HISS predicts that the Al<sub>Ti</sub> defect in anatase (TiO<sub>2</sub>) (spin magnetic moments of 2 and 1 μB in charge states +1 and 0, respectively) (remark: the same atoms are lower as another defect) has a mass-weighted displacement ΔQ between the charge states (+1/0) of 2.58 amu^½ Å and a largest displacement of an atom between the charge states (+1/0) of 0.22 Å.
HISS gives Pd on Ga's site in CuAu-I ordered InGaAs2 (space group P-4m2) (net spin 0 μB at charge +1 and 1 μB at charge 0) a mass-weighted displacement ΔQ between the charge states (+1/0) of 1.40 amu^½ Å and a largest displacement of an atom between the charge states (+1/0) of 0.05 Å.
r2SCAN predicts that the Au<sub>Ge</sub> defect in rutile GeO<sub>2</sub> (space group P4<sub>2</sub>/mnm) (total magnetization (μB): 0 for q = +1, 1 for q = 0, metastable minimum for q = 0) has a mass-weighted displacement ΔQ between the charge states (+1/0) of 1.34 amu^½ Å and a largest displacement of an atom between the charge states (+1/0) of 0.14 Å.
HSE06 gives O_i near the a-HfO<sub>2</sub>/a-In<sub>2</sub>O<sub>3</sub> interface (layer: amorphous In<sub>2</sub>O<sub>3</sub>, distance from interface 1: 6.8 Å, bonded atoms: 1 In + 2 O (charge +2), 4 In (charge -2)) (remark: one site in one model; the glass itself may hold the carrier; the defect moves or rebonds away from this site; its depth differs with its charge; this method missed its lab check; includes rebonding) a mass-weighted displacement ΔQ between the charge states (+2/0) of 20.1 amu^½ Å.
HISS gives the As<sub>O</sub> defect in B4 ZnO (spin magnetic moments of 0 and 1 μB in charge states +3 and +2, respectively) (remark: it has rearranged away from the named sites; the same atoms are lower as another defect; one charge is never the lowest (negative U)) a mass-weighted displacement ΔQ between the charge states (+3/+2) of 13.49 amu^½ Å and a largest displacement of an atom between the charge states (+3/+2) of 1.02 Å.
r2SCAN predicts that Mg on Si's site next to Si on C's site in 4H-SiC (space group P63mc) (on the hexagonal site of Si and the quasi-cubic site of C, net spin 1 μB at charge +1 and 0 μB at charge 0, in a metastable form at charge 0) (remark: it has rearranged away from the named sites; one charge is never the lowest (negative U)) has a mass-weighted displacement ΔQ between the charge states (+1/0) of 2.99 amu^½ Å and a largest displacement of an atom between the charge states (+1/0) of 0.40 Å.
HISS predicts that the Au<sub>Zr</sub> defect in monoclinic ZrO<sub>2</sub> (space group P2<sub>1</sub>/c) (spin magnetic moments of 1 and 0 μB in charge states -4 and -5, respectively) (remark: it has rearranged away from the named sites; one charge is never the lowest (negative U); an unsure charge correction) has a mass-weighted displacement ΔQ between the charge states (-4/-5) of 5.10 amu^½ Å and a largest displacement of an atom between the charge states (-4/-5) of 0.38 Å.
DD-r²SCAN gives interstitial H next to interstitial O in bixbyite In2O3 (space group Ia-3) (net spin 1 μB at charge +2 and 0 μB at charge +1, in a metastable form at charge +2) (remark: the pair isn't bound at some charges) a mass-weighted displacement ΔQ between the charge states (+2/+1) of 3.09 amu^½ Å and a largest displacement of an atom between the charge states (+2/+1) of 0.46 Å.
HSE06 gives the Rh<sub>i</sub> defect in zinc-blende GaAs (space group F-43m) (spin magnetic moments of 1 and 0 μB in charge states 0 and -1, respectively) a mass-weighted displacement ΔQ between the charge states (0/-1) of 8.24 amu^½ Å and a largest displacement of an atom between the charge states (0/-1) of 0.73 Å.
HSE06 predicts that the Rh<sub>Ga</sub> defect in beta-Ga<sub>2</sub>O<sub>3</sub> (space group C2/m) (Ga site with O coordination number 6 and average bond distance 2.00 Å, supercell moment 2 μB for charge +2, 1 μB for charge +1) has a mass-weighted displacement ΔQ between the charge states (+2/+1) of 1.47 amu^½ Å and a largest displacement of an atom between the charge states (+2/+1) of 0.07 Å.
HISS predicts that the Vac<sub>Al</sub>–C<sub>N</sub> pair in wurtzite AlN (space group P6<sub>3</sub>mc) (total magnetization (μB): 0 for q = 0, 1 for q = -1, metastable minimum for q = 0) (remark: one charge is never the lowest (negative U); the same atoms are lower as another defect; a lower electronic state was found) has a mass-weighted displacement ΔQ between the charge states (0/-1) of 1.06 amu^½ Å and a largest displacement of an atom between the charge states (0/-1) of 0.09 Å.
DD-r²SCAN predicts that N on O's site in MgO (space group Fm-3m) (net spin 1 μB at charge +4 and 0 μB at charge +3) (remark: it has rearranged away from the named sites; an unsure charge correction) has a mass-weighted displacement ΔQ between the charge states (+4/+3) of 1.56 amu^½ Å and a largest displacement of an atom between the charge states (+4/+3) of 0.18 Å.